Simulation summary

We ran HSE06 ΔSCF on r2SCAN+rVV10 geometries on a C atom (in C2F3O2; bonded to 2 O and C) of reacted CF3COOH (split into C2F3O2 (on Zr) and H (on O)) on hydroxylated (-111) face of monoclinic-phase ZrO$_{2}$ bearing 4.5 bridging OH groups per square nanometer (adsorbed at an areal density of 0.75/nm²) (remark: not checked against measurements; other products may be lower; less sure, as electrons probably drifted into a level that the hole pulls down) and found that its BE(C 1s) − BE(C 1s, C bonded to 2 O and C in CF$_{3}$COOH gas) is -2.34 eV.
We ran DD-PBE0 on HSE06 geometries on copper substituting for silicon ($\mathrm{Cu_{Si}}$) in sinoite (Si$_{2}$N$_{2}$O) (charge -2, spin 1/2, about C1 symmetry, nucleus: Si with 1 O at 1.64 Å and 3 N at 1.65 to 1.74 Å, 2.93 Å from the atom with the most spin) and found that its spin density integrated over the atom's Voronoi cell is 0.003 electrons.
We ran HSE on interstitial O near the interface of HfO2/SiO2 on Si(110) (0.7 Å into the amorphous SiO2 from interface 3, the second interface of SiO2 with HfO2, bonded to 1 Hf + 1 O at charge 0, bonded to 3 Hf at charge -2, Fermi level at the VBM of Si, against O2 molecules) (remark: one site in one model; a lower state of another sort isn't counted; not checked against measurements) and found that its E$_{form}$(q = 0) is 1.91 eV and its E$_{form}$(q = -1) is 0.78 eV.
We ran RPBE ΔSCF on r2SCAN+rVV10 geometries on a Ru atom (in C14H17Ru; bonded to 10 C) of the adsorbed product of the step Ru(EtCp)2 → C14H17Ru* + H* (Ru(EtCp)2 dissociates at a C-H bond of an ethyl's CH3) on Ru(0001), with a quarter layer of O in hcp hollows (2×2) (coverage 0.99 per nm²) (remark: not checked against measurements; the product may have lower forms; less sure for a transition metal in a compound) and found that its core-level Ru 3d5/2 binding-energy shift (relative to Ru bonded to 10 C in gaseous Ru(EtCp)2, after adding the adsorbate-free surface's work function) is -0.23 eV.
When substoichiometric polar Pca2_1 ZrO$_{2}$ with uncompensated oxygen vacancies occupying 6.25% of the O sublattice (unstrained Zr$_{32}$O$_{60}$ supercell) is calculated with HSE06 on r2SCAN+rVV10 geometries (remark: not checked against measurements), the theoretical band-gap energy (counting any defect levels) is 2.00 eV.
When the solution equilibrium [Y(H$_{2}$O)$_{8}$]^3+ + HO$_{2}$^- <=> [Y(HO$_{2}$)(H$_{2}$O)$_{6}$]^2+ + 2 H$_{2}$O with water as the solvent (ligand, in any protonation state: peroxide) is calculated with PBE0-D3(BJ)/SMD//B3LYP-D4 with no outer waters (remark: the same calculation in ωB97M-V/SMD missed its lab check; the method's mean absolute error on like measurements is 8.8 log units), the common logarithm of the equilibrium binding constant at 25 °C is 14.9.
We ran rev-vdW-DF2 on CH$_{3}$ adlayer on the Cu(111) surface (0.9 nm² surface supercell) (remark: at best metastable in rev-vdW-DF2; a forced packing, past saturation) and found that its mean adsorption energy per adsorbate at 11.1 per nm² (negative values mean binding) is -1.13 eV.
When the complex formed by an oxygen monovacancy and nitrogen substituting for oxygen ($\mathrm{V_{O}}$–$\mathrm{N_{O}}$) in alpha-Al$_{2}$O$_{3}$ (charge +2, spin 1/2, about C1 symmetry, nucleus: N with 4 Al at 1.86 to 2.21 Å, part of the defect and with the most spin) is calculated with DD-PBE0 on HSE06 geometries, the ¹⁴N isotropic hyperfine coupling constant is 23.5 MHz, the ¹⁴N dipolar HFCC A$_{dip}$ (A∥ = A$_{iso}$ + 2A_dip) is 39.0 MHz, the C$_{Q}$(¹⁴N) is 5.64 MHz and the spin density integrated over the atom's Voronoi cell is 0.833 electrons.
We ran ωB97X-D3(BJ) on the reactant complex of the gas-phase protolysis NbCl5 + CH3CH(CH3)OH → Nb(CH3CH(CH3)O)Cl4 + HCl (singlet) and found that its H-Cl bond distance (bond that forms during the reaction) is 2.63 Å and its Mayer bond order (MBO) of the H–Cl bond created during the reaction is 0.00.
When the gas-phase reaction ZnMe(nBu) → ZnMe + nBu is calculated with a collision-limit estimate on r2SCAN-D4//PBE0-D3(BJ) (remark: not checked against measurements), the log10(k∞,max/s⁻¹) at 200 °C is -10.6, the log10(k∞,max/s⁻¹) at 300 °C is -5.5 and the log10(k∞,max/s⁻¹) at 400 °C is -1.9.
We ran HSE on cobalt substituting for titanium ($\mathrm{Co_{Ti}}$) in tetragonal perovskite PbTiO$_{3}$ (remark: less sure for a partly filled d or f shell; the host's gap is unsure; this method missed its lab check) and found that its (−1/−2) double acceptor level above the valence band is 1.35 eV and its (−1/−2) double acceptor level below the conduction band is 1.80 eV.
When the aqueous cleavage of the Si-F bond of Si(OH)3-F by water (helped by NH4⁺) (3 further explicit waters, etchant at 1 mol/L, associative path) is calculated with ωB97M-V/C-PCM//B3LYP-D4 (remark: this method missed its lab check; in ωB97M-V/SMD it lies below a neighboring minimum, so is no barrier from that side), the G$_{rel}$ of the 2nd TS (H transfer, 25 °C, reference: reactants at infinite separation) is 54.0 kJ/mol.
When the RuOF$_{4}$ + HCl → RuOClF$_{3}$ + HF protolysis transition state in the gas phase (on the S = 0 spin surface) is calculated with ωB97X-D3(BJ), the H-F distance (forming bond) is 1.37 Å and the MBO of the forming H–F bond is 0.22.
We ran GGA-PBEsol on wurtzite AlN with Zn on 6.25% of the cation sites and W on 2.08% of the cation sites (stress-free, one quasi-random Al44Zn3WN48 cell, single domain) (remark: not checked against measurements) and found that its elastic constant C$_{11}$ is 360 GPa, its elastic constant C$_{12}$ is 135 GPa, its elastic constant C$_{13}$ is 107 GPa, its elastic constant C$_{33}$ is 322 GPa and its elastic constant C$_{44}$ is 103 GPa.
When SiF on the mixed silicon/titanium-terminated Ti$_{5}$Si$_{3}$ (0001) surface is calculated with rev-vdW-DF2 (remark: the program warned about an electronic state), the sum of net atomic Bader charges over the adsorbate is -0.70 e, the ΔΦ upon adsorption (1 adsorbate per 1.44 nm²) is 0.35 eV and the highest harmonic vibrational frequency of the adsorbate is 810 1/cm.
When a W atom (in C8H19N2OW; bonded to 2 N and O, and to O of the surface) of the adsorbed product of the step O-W(NtBu)2(NMe2)* + H2O → O-W(NtBu)2(OH)* + HNMe2 (earlier: W(NtBu)2(NMe2)2 binds at O-H and loses NMe2 as HNMe2) on α-cristobalite SiO2(101) with 4.9 single silanols per nm² (coverage 0.61 per nm²) is calculated with PBEsol ΔSCF on r2SCAN+rVV10 geometries (remark: its lab check passed, but had no case like this; its calibration, in a metal, may not carry over; the product may have lower forms; less sure for a transition metal in a compound), the W 4f7/2 XPS binding energy referred to the vacuum level of the surface before adsorption and calibrated to a single measured peak is 39.02 eV.
When the gas-phase dissociative ionization e⁻ + Zn(NMe2) → Zn⁺ + NMe2 + 2 e⁻ is calculated with r2SCAN-D4//ωB97X-D3(BJ) (remark: not checked against measurements), the thermodynamic threshold energy at 0 K is 9.86 eV.
When self-trapped holes (a peroxide at charge +2) in amorphous In-Ga oxide (In:Ga = 1:5) (charge +2, as a peroxide ion, with O bonded to Ga at 1.97 Å, Ga at 2.00 Å, and O bonded to Ga at 1.99 Å, In at 2.27 Å) is calculated with r²SCAN (remark: a learned potential made the glass; the holes would rather be in the valence band), the d(O–O) is 1.473 Å, the highest harmonic LVM wavenumber of the defect in a rigid host is 901 1/cm and the mean Bader charge on those oxygen atoms is -0.69 e.
When diffusion of the Co self-interstitial along the coincidence interface of CoAl(110) with Si-terminated 3C-SiC(111) (8:11 coincidence cell, rotation angle 12.4°, SiC strained by 3.1% and -3.3%) is calculated with GGA-PBEsol (remark: the same calculation in r2SCAN missed its lab check; an idealized interface; not relaxed in its magnetic state; the interface was relaxed in a higher electronic state), the point-defect segregation energy from bulk CoAl (negative if exothermic) is -4.78 eV.
We ran rev-vdW-DF2 on CH3NC(CH3)NC adsorbed on Co/Si-terminated CoSi(100) (remark: this method missed its lab check) and found that its formation energy w.r.t. CH$_{4}$(g) + NH$_{3}$(g) + H$_{2}$(g) is 4.50 eV.
We ran HSE06 ΔSCF on an N atom (bonded to 1 H at 1.01 Å and 2 Si at 1.71 to 1.73 Å; 4.8 Å into the amorphous Si3N4 from the interface at the N face (000-1) of GaN) in a stack of Si3N4 on the polar faces of GaN (remark: atoms' shifts narrowly missed their lab check; one small model of the interface; includes this model's interface dipole) and found that its N 1s binding energy shift relative to the average inside the GaN layer is 0.84 eV.
We ran r²SCAN on an O atom (bonded to 3 In and 1 Zn; to 3 In and 2 Zn without the defect; 3.23 Å from the defect) at an O vacancy holding two H (charge +2; as one H on metal and a hydroxyl; the missing O was bonded to 1 In and 3 Zn; nearest metals Zn at 1.9 Å, Zn at 2.0 Å, Zn at 2.4 Å, In at 2.6 Å and Ga at 3.1 Å) in amorphous oxide with a metal composition of In:Ga:Zn = 1:1:4 (remark: not checked against measurements; a learned potential made the glass; without the cell's charged background, about 0.2 eV higher per unit of positive charge; with the core hole its sign may differ) and found that its initial-state chemical shift of the O 1s binding energy from its mean in the defect-free film is -0.06 eV and its initial-state ΔBE(O 1s) vs. the same atom without the defect is 0.27 eV.
When the reaction PH3(g) → PH2* + H* (dissociative adsorption; PH2 goes to the Si atom and H to the Ge atom) at two bonded surface atoms (bare Si and bare Ge) on Si(110) surface with all other surface sites capped by H (surface cell area 1.25 nm²) is calculated with HSE06-D3(BJ)//r2SCAN+rVV10 with a CCSD(T) cluster correction (remark: not checked against measurements), the precursor-state adsorption energy before reaction (negative = bound) is -1.08 eV and the reaction energy ΔE, separated reactants → product is -2.06 eV.
We ran rev-vdW-DF2 on the O-transfer step from adsorbed WO$_{2}$I$_{2}$ to the W(110) surface, WO$_{2}$I$_{2}$* → WOI$_{2}$* + O* (remark: this method missed its lab check) and found that its transition-state energy relative to the adsorbed reactant is 0.65 eV and its saddle-point energy with respect to the gaseous reactant is -4.77 eV.